Simulation summary

When a top Hf atom (originally bonded to 6 F; already out on the surface, 6.3 Å from its lattice site) carrying 2 tfac (the surface has 2 F fewer; tfac = trifluoroacetylacetonate) on fluorinated monoclinic HfO2(-111), with 18.3 F per nm² (in a rebuilt form of the surface, 1.31 nm² cell) is calculated with r2SCAN+rVV10 (remark: crowded by its periodic images; the surface has many rebuilt forms, and lower ones may exist; the surface is metastable, as it has a lower form), the Bader charge on Hf is 2.84 e, the summed ligand Bader charge is -1.18 e, the displacement of the Hf atom away from the surface is -0.07 angstrom, the shortest bond length between the Hf atom and the surface is 2.09 angstrom and the number of surface bonds retained by the Hf atom is 3.
When a top Hf atom (originally bonded to 6 F) carrying 3 OH (the surface has 3 F fewer) on HfF4(100) (1.52 nm² cell) is calculated with r2SCAN+rVV10, the Bader charge on Hf is 2.83 e, the summed ligand Bader charge is -1.91 e, the displacement of the Hf atom away from the surface is 0.06 angstrom, the shortest bond length between the Hf atom and the surface is 2.07 angstrom and the number of surface bonds retained by the Hf atom is 3.